Within DFT (PBEsol), SnRu6VTi2Ge2 (space group I4/mmm) (remark: the magnetic order is undecided) is found to have a largest atomic moment of 0.98 μB, a magnetisation of 0.00 T, a size of the spin polarisation at Fermi level of 0.00 % and a lead of parallel spins over the best other order of -1 meV per magnetic atom. La3O4 (space group Pnma) was studied in r2SCAN meta-GGA, where its largest atomic moment equals 0.06 μB and its magnetisation equals 0.00 T. Within r2SCAN meta-GGA, IrPdLa2O6 (space group P21/c) is found to have a largest atomic moment of 0.45 μB, a magnetisation of 0.00 T and a lead of parallel spins over the best other order of -5 meV per magnetic atom. Within r2SCAN meta-GGA, CaMnTiN3 (space group Cmcm) is found to have a largest atomic moment of 2.96 μB, a magnetisation of 0.00 T and a lead of parallel spins over the best other order of -186 meV per magnetic atom.